Calculated properties

According to r²SCAN, strontium sulfite (SrSO₃) (P2₁/m, monoclinic) has a bulk modulus of 64 GPa.
At the r2SCAN+U level, RhNiLa₂O₆ (C2/m, monoclinic) shows a states at the Fermi level per eV per atom of its element (La 5d) of 0.017, a states at the Fermi level per eV per atom of its element (La 4f) of 0.004, a states at the Fermi level per eV per atom of its element (Ni 3d) of 0.027, a states at the Fermi level per eV per atom of its element (Rh 4d) of 0.43 and a states at the Fermi level per eV per atom of its element (O 2p) of 0.045.
According to r2SCAN+U, NaCrTi2O6 (C2/c) has a nearest neighbours (Ti–O) of 1.81 Å, a nearest neighbours (Cr–O) of 1.99 Å and a nearest neighbours (Na–O) of 2.32 Å.
According to r²SCAN, ZrTlLiF₆ (P-31c, trigonal) has a distance to the next valence band of 0.32 eV.
According to r²SCAN, Zn₃Rh₄Ni (Pmmm, orthorhombic) has a field gradient Vzz (Ni) of -0.94 ×10²¹ V/m², a field gradient's asymmetry (Ni) of 0.01, a quadrupole coupling size (Ni) of 3.70 MHz and a highest NQR line (Ni) of 1.85 MHz.
According to r²SCAN, Ca2PdPt4Sn3 (P-4m2) has a formation energy of -0.76 eV/atom.
At the r²SCAN level, GaIn₄Ag₃La₂ (P-4m2, tetragonal) shows an absorption of a small sphere in water (400 to 700 nm) of 17 μm²/μm³ and an absorption of a small sphere in water (700 to 1350 nm) of 6.0 μm²/μm³.
According to r²SCAN, LuTa3O9 (P21/m) has a distance to the next valence band of 0.00 eV.
At the r2SCAN+U shifted to the HSE06 gap level, Mg₂MnO₅B (Pbam, orthorhombic) shows a refractive index at long wavelengths of 1.83, an electronic permittivity of 3.33, a refractive index at 589 nm of 1.87, a birefringence at long wavelengths of 0.167, a birefringence at 589 nm of 0.196 and a Abbe number of 22. Experimentally, it has a refractive index of 1.86 (fredrikssonite, at 589 nm, middle principal value).
At the r²SCAN level, PtHfCa (P4/nmm, tetragonal) shows a states at Fermi level with spin-orbit coupling of 0.77 per eV per atom and a cohesive energy with spin-orbit coupling of 5.26 eV/atom.
According to r2SCAN+U+rVV10, MoF5 (C2/c) has a hole mass (at 5° from c) of 5.4 m_e and a hole mass (at 5° from the normal to the bc plane) of 39 m_e.
According to HSE06, C₂₀H₁₃ClO₃ (P-1, triclinic) has a computed band gap of 4.03 eV.
At the r2SCAN+rVV10 level, ErPmNa₂Te₄ (P2/m, monoclinic) (remark: 4f levels left out) shows an energy above hull of 4 meV/atom, a density of 5.73 g/cm³ and a formation energy with spin-orbit coupling of -1.549 eV/atom.
According to r²SCAN, bismuth titanate (Bi₄Ti₃O₁₂) (C2/m, monoclinic) has a nearest neighbours (Ti–O) of 1.77 Å and a nearest neighbours (Bi–O) of 2.19 Å.
At the r²SCAN level, TaNbZn (Cmme) shows a quadrupole coupling size (Nb) of 33.9 MHz, a highest NQR line (Nb) of 5.41 MHz, a field gradient Vzz (Zn) of -3.65 ×10²¹ V/m², a field gradient's asymmetry (Zn) of 0.23, a quadrupole coupling size (Zn) of 10.8 MHz and a highest NQR line (Zn) of 3.20 MHz.
According to r²SCAN, In₂Y₉La (P4/mmm, tetragonal) has a plasma frequency of 1.40 eV, a rms Fermi velocity of 1.76 ×10⁵ m/s, a resistivity times mean free path of 47.7 ×10⁻¹⁶ Ω m², a lowest plasma frequency of 1.33 eV, a highest plasma frequency of 1.44 eV and a resistivity times mean free path along best axis of 46.6 ×10⁻¹⁶ Ω m².